Calculated properties

PET-OMAD-S (machine-learned potential) predicts that Mg2 Pb1 S1 Se2 (Cmc21) has a bulk modulus B_0 of 32 GPa.